Simulation summary

Ti-O bond-breaking reaction in aqueous etching of Ti silicate by the F⁻ ion (cluster model Ti(OSiH3)2(OH)-OSiH3), 3 additional explicit H₂O, etchant at 1 mol L⁻¹, path starting with binding of the new group at the metal center | r²SCAN-D4/SMD//B3LYP-D4 (remark: this method missed its lab check; the change with temperature is unreliable; the metal has fewer neighbors than in many solids, so may react far more easily than its film; the metal may hold too few waters; ωB97M-V's barriers on metals are below measured ones; forms with a further bridge, which can be much lower, were left out) | log₁₀(k_TST/s⁻¹) per bond (80 °C, [etchant] = 1 M) 7.6
Ga7AlAs8 (space group F-43m), Rh on Al's site, an ordered alloy | r²SCAN with HSE06 band edges (remark: a lower state may be missing; such peaks were too low in GaN) | photoluminescence peak energy for radiative recombination of a valence-band hole with the defect in charge state -1 0.77 eV
bare Al(111) surface, reaction Si2H6 → SiH3* + SiH3* (dissociative adsorption), surface supercell of 1.10 nm² | rev-vdW-DF2//r²SCAN+rVV10 (remark: r2SCAN+rVV10 missed its lab check on barriers; a lower path may exist) | E_a from the adsorbed state 1.28 eV | TS energy vs. separated reactants 0.96 eV | overall energy barrier (largest rise from any state to a later one) 1.28 eV
Cu diffusion along the (20-21)[1-210] symmetric tilt grain boundary in hcp Ru | r2SCAN (remark: this method missed its lab check) | Q along [1-210] (formation + migration) 3.10 eV | Q along [10-1-4] (formation + migration) 4.41 eV | change in diffusion activation energy from bulk to boundary (direction of lowest activation energy) -1.64 eV | effective boundary activation energy with segregation, Q_gb + E_seg, minus the bulk activation energy (lowest-Q direction) -2.21 eV
aqueous oxidation of the Si-H bond of Si(SiH3)(CH3)(OH)-H (a cluster model of silicon with carbon) by peracetic acid, 3 more waters included explicitly, 1 mol dm⁻³ etchant, oxidation proceeds stepwise | PBE0-D3(BJ)/SMD//B3LYP-D4 (remark: this method missed its lab check; in ωB97M-V/SMD it lies below a neighboring minimum, so is no barrier from that side) | ΔG(TS2, 2 H transfers) vs. separated reactants at 25 °C 76.7 kJ/mol
surface reaction Co(CO)3(NO)_ads → Co(CO)2(NO)_ads + CO_ads at the Co/Si-terminated (110) surface of CoSi2 | harmonic transition-state theory on r²SCAN+rVV10//rev-vdW-DF2 (remark: the same calculation in rev-vdW-DF2 missed its lab check on barriers; the barrier may be far too high, as the path may not begin at the reactant's lowest pose; it probably has a faster way to split; the saddle is mainly another motion than the bond's breaking) | log10(k_rev/s⁻¹) at 300 °C, per site at unit coverages 1.8 | log10 of the reactive sticking coefficient at 300 °C 0.0
Cl/2H-MoS2 (adatom on a free-standing monolayer, ε_xx = ε_yy = +4%) | HSE06 (remark: such sites, shapes and spins missed their lab check) | overall spin moment when the charge is +1 0.0 Bohr magnetons | shortest Cl–S bond length, charge state +1 2.00 Å | Cl atom height h relative to the outer atomic plane of the sheet at charge +1 1.86 Å | Bader charge of the Cl atom in charge state +1 -0.15 e | overall spin moment when the charge is 0 1 Bohr magnetons | shortest Cl–S bond length, charge state 0 2.44 Å
monoclinic HfO2 (space group P2_1/c, monoclinic), Sc–Zr complex (Sc_Hf–Zr_Hf), charge 0, spin 1/2, about C1 symmetry, nucleus: Sc with 7 O at 2.06 to 2.33 Å, part of the defect, 2.19 Å from the atom with the most spin | r²SCAN on HSE06 geometries | site spin magnetisation (Voronoi-cell integration) -0.011 electrons
bare Mo(110) surface, band of the antisymmetric C-H stretch of CH3 bonded to C (the highest in wavenumber of 3 such; one mode per cell) at the reacting site after the step ZnEt2 → ZnEt* + Et*, simulation cell of 1.1 nm² | r²SCAN+rVV10 (remark: the product may have lower forms) | mean internuclear distance r of the bonds taking part in the stretch 1.092 Å | Cartesian interatomic force constant along the bond 30.5 eV/Å²
complex of hydrogen with silicon-site boron close to where HfO2 meets (001)-oriented Si, 3.1 Å beneath the top (001) surface of Si in contact with HfO2, interface 1 | HSE06 (remark: one site in one model; the passivant doesn't stay bonded at the defect; its depth differs with its charge; not checked against measurements) | binding energy with respect to atomic H (positive = exothermic binding), q = 0 → 0 2.60 eV | binding energy E_b with respect to a free H atom (E_F at the Si VBM, E_b > 0 if bound) 2.60 eV | binding energy E_b with respect to a free H atom (E_F at Si mid-gap, E_b > 0 if bound) 2.16 eV | binding energy E_b with respect to a free H atom (E_F at the Si CBM, E_b > 0 if bound) 1.60 eV
hydroxylated wurtzite ZnO(0001) with a bridging OH density of 5.6 × 10¹⁴ cm⁻², C atom (in C5H15N2Sn; bonded to 3 H and N; one of 4 alike) of the adsorbed product of the step O-H* + SnMe(NMe2)3 → O-SnMe(NMe2)2* + HNMe2, surface coverage 0.92 nm⁻² | PBEsol ΔSCF on r²SCAN+rVV10 geometries (remark: its lab check passed, but had no case like this; the slab has an unscreened polarization field; the slab's own field lowers the top's lines by roughly 0.2 eV against the substrate's; the product may have lower forms) | C 1s core ionization energy (relative to the vacuum level of the surface with no adsorbate, calibrated using one experimental peak) 288.89 eV
Se vacancy with one F atom added, near the a-Al2O3/ML-WSe2 interface, located in the single layer of WSe2, 1.6 Å off interface #1 | HSE06+D3(BJ) (remark: one site in one model; one charge is only metastable; this method missed its lab check) | CTL (-2/-3) referenced to the VBM of single-layer WSe2 2.04 eV
beta-Ga2O3, Be–Li complex (Be_Ga–Li_Ga), charge 0, spin 1/2, on the Ga site with 4 O at a mean 1.84 Å and the Ga site with 4 O at a mean 1.84 Å, about C1 symmetry, nucleus: Li with 4 O at 1.85 to 2.10 Å, part of the defect, 1.93 Å from the atom with the most spin | r²SCAN on HSE06 geometries | ⁷Li Fermi contact coupling A_iso -2.81 MHz | axial component b of the ⁷Li hyperfine tensor (A∥ = A_iso + 2b) 2.19 MHz | nuclear quadrupole coupling constant of lithium-7 0.27 MHz | site spin magnetisation (Voronoi-cell integration) -0.004 electrons
transition state for the gas-phase protolysis reaction IrCl3 + N2H4 → Ir(NH2NH)Cl2 + HCl, on the triplet potential energy surface, elementary step 1 of 2 | ωB97X-D3(BJ) | r_H–Cl (bond formed during the reaction) 1.94 Å | Mayer bond order of the new H–Cl bond made by the reaction 0.27
RuSi (space group Pm-3m, cubic), relaxed [111] tensile loading at a fixed hydrostatic pressure of −2 GPa, stress and strain measured from equilibrium at that pressure | r2SCAN | true tensile stress σ at ε = 1% 1.94 GPa | true tensile stress σ at ε = 2.5% 5.01 GPa | true tensile stress σ at ε = 5% 9.57 GPa
lone Ti ad-atom directly on InP(110), with no layer in between | transition-state theory on PBEsol with r²SCAN+rVV10's prefactor (remark: the same calculation in r2SCAN+rVV10 missed its lab check on barriers; the adatom is only metastable, as it can enter the surface; the adatom is metastable, as it's lower once it enters or rearranges the surface; it lies within the top layers, so is no ordinary adatom; assumes that the spin changes freely along the path) | per-path rate constant for hopping in the lowest-barrier direction at 25 °C 6.9e-08 s⁻¹ | per-path rate constant for hopping in the lowest-barrier direction at 100 °C 0.00077 s⁻¹ | per-path rate constant for hopping in the lowest-barrier direction at 250 °C 32 s⁻¹ | per-path rate constant for hopping in the lowest-barrier direction at 400 °C 12000 s⁻¹